Computed values

At the rev-vdW-DF2 level, the band of the Si-F stretch of F bonded to Ru and Si (mixed with the Si-F stretch of F bonded to Si; one mode per cell) at the reacting site before the step F* + SiF3* → SiF4 (earlier: SiF4 dissociates at its bond to F) on bare Ru(0001) surface (simulation cell of 1.0 nm²) shows a mean length of the stretching bonds of 1.666 Å.

At the rev-vdW-DF2 level, the band of the O-H stretch of OH bonded to Si (one mode per cell) at the reacting site after the step O-H* + SiMe3(OEt) → O-SiMe2(OEt)* + CH4 on (101)-oriented alpha-cristobalite SiO2 with 4.9 Q3 Si-OH surface sites per nm² (simulation cell of 1.6 nm²) (remark: the product may have lower forms) shows a mean length of the stretching bonds of 0.974 Å.